A substrate-free layer, 3.02 nm thick, parallel to the (0001) plane of Os [P6_3/mmc, No. 194] (14 atomic layers thick, [11-20] transport at 300 K, states projected onto atom-centered spheres) was studied in r2SCAN, where its G_layer/G_total (ballistic, layer 1 from the top) equals 9.9 %, its G_layer/G_total (ballistic, layer 2 from the top) equals 6.3 %, its G_layer/G_total (ballistic, layer 3 from the top) equals 6.8 %, its G_layer/G_total (ballistic, layer 4 from the top) equals 6.8 %, its G_layer/G_total (ballistic, layer 5 from the top) equals 6.8 % and its G_layer/G_total (ballistic, layer 6 from the top) equals 6.6 %.
An O atom (neighbours Ga at 1.84 Å (which has 4 O), Ga at 1.85 Å (5 O), Zn at 2.04 Å (4 O)) in a-InGaZnO4 obtained at a quenching rate of 3 K ps⁻¹ (no defects, quench #4, broadening = 1 eV, energy calibrated to expt. ZnO peak) was studied in r2SCAN with half a core hole (remark: such values missed their lab check; a learned potential made the glass), where its oxygen K-edge photoabsorption onset (defined by σ reaching 0.25 Mb) equals 533.24 eV, its center of gravity of the O K-edge absorption from 528 to 548 eV equals 538.79 eV and its O K-edge absorption peak energy (single peak) equals 537.2 eV.
TaN [P-6m2, No. 187] (WC-type phase, hydrostatically compressed to 4 GPa, then stretched along [0001], other stresses kept at their preload values, stress and strain measured from the preloaded state) was studied in r2SCAN (remark: past the first instability in r2SCAN), where its bond distance r_Ta–N (bond with the largest elongation, ε_tensile = 32.5%) equals 2.522 angstrom, its bond distance r_Ta–N (bond with the largest elongation, ε_tensile = 35%) equals 2.548 angstrom and its bond distance r_Ta–N (bond with the largest elongation, ε_tensile = 37.5%) equals 2.573 angstrom.
Within r2SCAN, C on N's site in a stack of monoclinic ZrO2(010) between TiN(001) electrodes with 5.5 more O per nm² (in the electrode's outer plane at interface 1, at a site bonded to 5 Ti, 9.2×10¹³ per cm²) (remark: one site in one model; not checked against measurements) is found to have an E_form at the electrode E_F vs. graphite and molecular N2 of 2.38 eV.
Within r2SCAN, a hole-induced peroxide defect (self-trapped holes, net charge +2) in amorphous In-Ga-Zn oxide of atomic ratio In:Ga:Zn = 1:4:1 (on atoms within a few Å of an O site at the top of the valence band, originally bonded to Ga at 1.82 Å, Zn at 2.00 Å, In at 2.12 Å, Fermi level at the conduction band minimum, against the perfect film) (remark: a learned potential made the glass; not checked against measurements, and a related check on crystals missed; one site in one model; the holes would rather be in the valence band) is found to have a defect formation energy E^f[X^q] for q = +2 of 4.03 eV.
Within r2SCAN, an In atom (bonded to 5 O; 3.61 Å from the defect) at an O vacancy holding one H (charge +1; as H on metal; the missing O was bonded to 2 In, 1 Ga and 1 Zn; nearest metals In at 2.1 Å, Zn at 2.2 Å, In at 2.2 Å, Ga at 2.4 Å and In at 3.6 Å) in amorphous In-Ga-Zn-O (In:Ga:Zn = 10:1:1) (remark: not checked against measurements; a learned potential made the glass; without the cell's charged background, about 0.2 eV higher per unit of positive charge; with the core hole its sign may differ) is found to have a ΔE_B(In 1s, initial state) with respect to the pristine-film In average of -0.02 eV and an initial-state In 1s core-level binding energy shift relative to the same atom in the defect-free structure of 0.02 eV.
Within PBEsol on HSE06 geometries, the (P(Ge) + Vac(Si)) complex in zinc-blende SiGe [F-43m, No. 216] (an ordered alloy, charge -2, spin 1/2, about Cs symmetry, nucleus: Si with 4 Ge at 2.40 to 2.41 Å, 6.22 Å from the atom with the most spin, mean of 2 alike) is found to have an integrated spin magnetization in the atom's Voronoi volume of 0.009 electrons.
Within HSE06 on r2SCAN+rVV10 geometries, Si-doped m-HfO2 (P21/c, 6.25% of cation sites) with layer-by-layer dopant filling of adjacent cation planes normal to the polar phase's c axis (σ = 0, Hf30Si2O64 supercell) (remark: not checked against measurements) is found to have a calculated band-gap energy (counting any defect levels) of 5.76 eV.
The reaction SiH2Cl2(g) → SiHCl2* + H* (dissociative adsorption; SiHCl2 goes to the Si atom and H to the Ga atom) at the two atoms of one dimer (bare Si and bare Ga) on clean Si(001)-2×1 (2.36 nm² cell) was studied in r2SCAN+rVV10, where its TS distance between the two Si atoms that become bonded equals 2.65 angstrom, its d(H–Ga) at the TS (bond formed) equals 1.70 angstrom, its TS bond length of the Si–H bond that is cleaved equals 1.67 angstrom and its lower bound on the imaginary mode frequency at the first-order saddle point equals 72 cm-1.
The reaction WCl5 → WCl5* (between the inhibitors) at a full inhibitor layer of bis(dimethylamino)dimethylsilane (bound by SiMe2(NMe2)2 → SiC4H12N* + C2H6N*; 1.3 per nm²) on bare W(110) (1.48 nm² cell) was studied in r2SCAN+rVV10 (remark: not checked against measurements), where its reaction energy from the separated reactants to the adsorbed products equals -3.65 eV.
the gas-phase dissociative electron attachment e⁻ + GaMe2(OH2) → GaMe2⁻ + H2O was studied in CCSD(T)//ωB97X-D3(BJ) (remark: not checked against measurements), where its thermodynamic energy threshold E_thr at 0 K equals -0.76 eV.
Within PBE0-D3(BJ)//ωB97X-D3(BJ), the gas-phase dissociative electron attachment e⁻ + PO2 → PO + O⁻ (remark: not checked against measurements) is found to have a thermodynamic energy threshold E_thr at 0 K of 3.78 eV.
Within r2SCAN-D4//ωB97X-D3(BJ), gaseous ReS2⁻ (triplet, anion of: rhenium disulfide) (remark: the singlet is spin-contaminated, so the true gap is probably about twice this) is found to have a singlet–triplet splitting ΔE_ST (singlet minus triplet, no ZPE) of 0.03 eV.
The reaction SiH2(g) + H* → SiH3* (insertion in a surface bond) at a surface Si atom at a step's edge on H-covered (000-1) surface of the 4H polytype of SiC, with bilayer steps (A = 2.62 nm² per surface cell) was studied in RPBE//r2SCAN+rVV10 (remark: not checked against measurements; a structure isn't fully relaxed), where its reactant adsorption energy (negative if bound) equals -0.64 eV and its energy of reaction, from isolated reactants to product equals -1.96 eV.
Within r2SCAN+rVV10, the reaction [C4H10O3P]H* + HfCl4 → [C4H10O3P]HfCl3* + HCl at a full inhibitor layer of butylphosphonic acid (bound by BuPO3H2 + OH* → PC4H10O3* + H2O; 4.5 per nm²), less one molecule per cell, on hydroxylated monoclinic ZrO2(-111) with 4.5 bridging OH nm⁻² (A = 1.33 nm² per cell) (remark: not checked against measurements; a chelated product may be lower; the reference layer relaxed to a lower form) is found to have a reaction energy to the fully separated products, referenced to the separated reactants of -0.87 eV.
scission of surface-bound CCHO into surface-bound HCO and a carbon adatom on Ru(0001) was studied in r2SCAN+rVV10//rev-vdW-DF2 (remark: the same calculation in rev-vdW-DF2 missed its lab check), where its forward barrier E_a,fwd, referenced to the adsorbed reactant equals 0.52 eV.
Within PBEsol, V3GeN [Cmcm, No. 63] (r²SCAN meta-GGA geometry, axes labelled b, c, a from longest to shortest) (remark: a lower, magnetic state may exist) is found to have a ρ₀λ product along a (constant mean free path approximation) of 11.3 ×10⁻¹⁶ Ω m², a (ρ₀λ)_b, constant mean free path of 13.9 ×10⁻¹⁶ Ω m², a (ρ₀λ)_c, constant mean free path of 10.0 ×10⁻¹⁶ Ω m² and a ρ_0λ from the directionally averaged conductivity in the constant-mean-free-path approximation of 11.5 ×10⁻¹⁶ Ω m².
solid Ga(C8H19N2)Cl2 (C8H19N2 has SMILES CN(C)CC[N-]C(C)(C)C) (molecular crystal, space group P21, 2 formula units per primitive cell, hypothetical packing copied from the Al analogue) was studied in rev-vdW-DF2, where its mass per unit volume equals 1.515 g/cm³ and its lattice parameter along the unique axis equals 9.153 angstrom.
Within rev-vdW-DF2, substrate-free 1L 2H-MoSe2 containing an intralayer Cr interstitial (remark: the same atoms are lower as another defect; not checked against measurements) is found to have a formation energy for charge state q = 0, with μ_Cr from body-centered cubic Cr of 3.31 eV.
Within PBEsol (partly with r2SCAN force constants) + T-matrix and Boltzmann transport, Sb(As) in zinc-blende AlAs [F-43m, No. 216] (neutral, defect concentration 1 × 10²⁰ cm⁻³) (remark: the same calculation in r2SCAN missed its lab check) is found to have a phonon thermal conductivity at room temperature with mean free paths limited to 20 nm by boundary scattering of 6.86 W/m-K, a phonon thermal conductivity at room temperature with mean free paths limited to 100 nm by boundary scattering of 14.9 W/m-K and a phonon thermal conductivity at room temperature with mean free paths limited to 1000 nm by boundary scattering of 28.4 W/m-K.
gaseous CH2Br (name: bromomethyl radical) was studied in B2GP-PLYP-D3(BJ)//ωB97X-D3(BJ), where its adiabatic ionization energy equals 8.57 eV.
interstitial H near the interface of nitrided SiO2 on 4H-SiC(11-20) (1.5 Å deep in the amorphous SiO2 measured from interface #2, number of bonds: 1 to N for charge +1 e, 1 to Si for charge -1 e) was studied in HSE06 (remark: one site in one model; its depth differs with its charge; this method missed its lab check), where its defect level (+1/-1) above E_V of 4H-SiC equals 2.57 eV, its (+1/-1) level below E_C of 4H-SiC equals 0.56 eV, its E_t − E_v (+1/-1), a-SiO2 equals 5.16 eV and its trap depth below the conduction band of amorphous SiO2, +1/-1 transition equals 2.31 eV.
Within r2SCAN-D4//PBE0-D3(BJ), gaseous NiCl2(C2H4) is found to have an energy of the BS singlet above the triplet of 17.1 kJ/mol.
Within ωB97M-V/C-PCM//B3LYP-D4 with no outer waters, [Ga(H2O)6]³⁺ + C2F3O2⁻ ⇌ [Ga(C2F3O2)(H2O)5]²⁺ + H2O in water (ligand, in any protonation state: trifluoroacetate) (remark: the same calculation in ωB97M-V/SMD missed its lab check) is found to have a log10 of the stability constant at 25 °C of 12.1.
Within ωB97M-V/SMD//B3LYP-D4, the reaction in water in which HF, acting with acetic acid, cleaves the Si–O bond of a Si(OH)F2-OSiH3 cluster used to model SiO2 (explicit solvation by 3 extra waters, 1 molar etchant in preassociated form, associative channel) (remark: this method missed its lab check; no saddle was found, so a constrained structure stands in for it) is found to have an electronic energy of the third saddle point (Si-O breaking) relative to the separated-reactant limit of -35.5 kJ/mol.
MoO2Cl2 at the mono-H-terminated Si(110) surface, one H per topmost Si (coverage 0.80 per nm², reacted: MoO2HCl2 (with H from the surface, on Si)) was studied in RPBE-D3//r2SCAN+rVV10 (remark: not checked against measurements; other products may be lower), where its reactive adsorption energy from the gas (negative if exothermic) equals -0.38 eV.
Within ωB97M-V/C-PCM//B3LYP-D4 with no outer waters and a literature proton hydration energy, the aqueous equilibrium [SbCl3(OH)]⁻ + Cl⁻ + H⁺ ⇌ [SbCl4(H2O)]⁻ (remark: not checked against measurements, and ωB97M-V/SMD's mean absolute error on binding constants is 8.1 log units) is found to have a log10 equilibrium constant (25 °C) of -0.4.
Within HSE06 + Boltzmann transport with a constant mean free path, TlTe [I4/mcm, No. 140] (at the r2SCAN equilibrium geometry) (remark: not checked against measurements; without dispersion, so weakly bound layers or chains may lie too far apart) is found to have a transverse orbital magnetoresistance Δρ/ρ at Bλ = 100 T nm (averaged over three axes) of 3.5 %, a transverse orbital magnetoresistance Δρ/ρ at Bλ = 1000 T nm (averaged over three axes) of 55 %, a longitudinal orbital MR ratio [ρ(B) − ρ(0)]/ρ(0) at Bℓ = 100 T nm, three-axis mean of 1.7 % and a longitudinal orbital MR ratio [ρ(B) − ρ(0)]/ρ(0) at Bℓ = 1000 T nm, three-axis mean of 15 %.
The ligand transfer O* + Hhfac → O-H* + hfac*, which hands hfac to a top In atom (originally bonded to 5 O) on clean In2O3(111) surface of the bixbyite phase (surface area of 1.78 nm² per cell) was studied in r2SCAN+rVV10 (remark: not checked against measurements), where its reactant adsorption energy before reaction (negative means binding) equals -1.21 eV, its reaction energy referenced to the separated reactants equals -2.23 eV and its reaction energy (from the separated reactants to the product, in the surface's lowest form found) equals -2.47 eV.
Within LDA, tetragonal (P42/nmc) ZrO2 with Ti on 6.25% of the cation sites (clamped to the polar phase's (111) plane at +1% biaxial strain, in its own lowest orientation, one quasi-random Zr30Ti2O64 cell) (remark: not checked against measurements) is found to have an average high-frequency dielectric constant ε_∞ of 5.64.
W(CO)(NH3)(g) dissociating to W(NH3)(g) and CO(g) was studied in PBE0-D3(BJ)//ωB97X-D3(BJ) (remark: not checked against measurements), where its bond dissociation energy (BDE) at 0 K equals 1.80 eV.
One Ar atom in glassy Nb2O5 (at one cell's limiting aperture, a ring window of 6 Nb and 6 O atoms, centered 2.04 Å from the closest atom of the undeformed glass, nearest contact Ar–O 2.71 Å) was studied in rev-vdW-DF2 on r2SCAN+rVV10 geometries (remark: not checked against measurements; a learned potential made the glass; bonds of the glass change), where its permeation barrier (highest point on the lowest-barrier path through the glass, relative to the free gas) equals 0.99 eV and its energy barrier for diffusion along the easiest path through the glass (highest point minus lowest-energy site) equals 1.22 eV.